Computed values

At the LAK on r²SCAN geometries level, a Zn atom (neighbours O at 1.98, 2.03, 2.07, 2.16 and 2.45 Å; nearest metal Ga at 2.91 Å; 2.51 Å from the defect) at interstitial H (charge +1; as a hydroxyl; nearest metals In at 2.5 Å, Zn at 2.5 Å, Zn at 2.7 Å, Zn at 2.7 Å and In at 2.7 Å) in amorphous InGaZnO4 (cooled at 270 K/ps) (remark: such values missed their lab check; a learned potential made the glass) shows a quadrupole coupling C_Q of ⁶⁷Zn of -16.5 MHz and a field-gradient asymmetry η of 0.32.